Calculations on ordered AlAs0.25Sb0.75 (P-4m2, #115) with WC (remark: doubtful: it includes the strain energy of another functional's geometry) yield an enthalpy of formation of -0.20 eV atom⁻¹. Calculations on Ta3Tl (P4/mmm, #123) with HISS (remark: without LO-TO splitting) yield a maximum zone-center phonon frequency (no LO-TO splitting) of 192 1/cm. With r²SCAN, we obtain for Ti2Nb2N3 (C2/m, #12) an enthalpy of formation of -1.46 eV atom⁻¹. With SevenNet-l3i5 (machine-learned potential), we obtain for BaMoPO6 (P312, #149) (remark: not the ground state) an isotropic shear modulus μ (Hill approximation) of 36.41 GPa, a VRH-averaged elastic modulus E of 98.23 GPa, a C11 of 217.1 GPa, a C12 of 133.6 GPa, a C13 of 55.47 GPa and a C33 of 126.7 GPa. Calculations on chalcopyrite AgInS2 (+1.5% shear strain between [100] and [001]) with r²SCAN yield a lowest zone-centre optic mode frequency (negative when imaginary) of 31.80 1/cm. With optPBE-vdW, we obtain for PtTe5 (Cmmm, #65) (at 4.5 GPa) a cell volume per atom of 28.2 Å³ per atom. Calculations on TaNbVSi6 (P2) with r2SCAN+SOC yield a cell volume per atom of 13.9 Å³ per atom. Calculations on Ti4SnGeAs2Te4 (I-42m) with r2SCAN+D3(BJ) (remark: without LO-TO splitting) yield a maximum zone-center phonon frequency (no LO-TO splitting) of 273 1/cm. With BLYP, we obtain for ordered Mg0.5Cd0.5Te (Pm, #6) an enthalpy of formation of -0.74 eV atom⁻¹. Calculations on CoNiGeSi (Pmn2_1, #31) with PET-OMat-S (machine-learned potential) (remark: without LO-TO splitting) yield a maximum zone-center phonon frequency (no LO-TO splitting) of 385 1/cm. Calculations on ordered Sc0.25In0.25Al0.5N (C2/m, #12) (-0.8% biaxial strain in the (100) plane) with GGA-PBEsol yield a strain energy of 2.291 meV atom⁻¹ and an average of the two in-plane principal stresses (tension taken as positive) of -4.378 GPa. With PET-MAD-S 1.6 (machine-learned potential), we obtain for Sr3PbSe4 (Pmmm, #47) a cell volume per atom of 30.5 Å³ per atom. Calculations on BaMgZrSe4 (P4/nbm, #125) (+2.4% biaxial strain in the (001) plane) with PET-OMat-S (machine-learned potential) (remark: without LO-TO splitting) yield a maximum zone-center phonon frequency (no LO-TO splitting) of 323 1/cm. With optB86b-vdW+SOC, we obtain for BaMn2SbAs (I4mm) (remark: not the ground state) a magnetic moment per atom of 0.80 μ_B/atom. With HISS, we obtain for VNi2Si3 (P-4m2) (remark: without LO-TO splitting) a maximum zone-center phonon frequency (no LO-TO splitting) of 403 1/cm. With SevenNet-l3i5 (machine-learned potential), we obtain for MgRuGa (Pmmm, #47) a lowest zone-centre optic mode frequency (negative when imaginary) of 82.97 1/cm.